Computed values

HSE06 hybrid DFT predicts that Ge on Bi's site in BiSbTe3 [P2/m] (an ordered alloy) has a distance between Ge and its nearest neighbor Te in the -1 charge state of 2.87 Å and a Ge off-site displacement, q = -1 of 0.02 Å.